Q: What does ωB97M-V//r²SCAN+rVV10 give for the etch step (*Br)(*SH)2ZnBr → the surface without it + ZnBr2(g) (ZnBr2 leaving; once the site has reacted with 2 HBr) on bare zinc-blende ZnS(110) (1.22 nm² cell) (remark: not checked against measurements)?
A: The ΔE to the separated products is 1.16 eV.

Task: estimate the r²SCAN+rVV10 result for a surface Al atom (bonded to 5 O; 2.4 Å below the adsorbate-free surface's top heavy atom) beside intact adsorbed acetic acid on pristine surface of amorphous Al₂O₃ (coverage 0.90 per nm²) (remark: one small patch, and a learned potential made the glass; at best metastable, as a reacted form is lower).
Answer: shortest Al–O bond 1.79 Å and largest bond length d(Al–O) 1.97 Å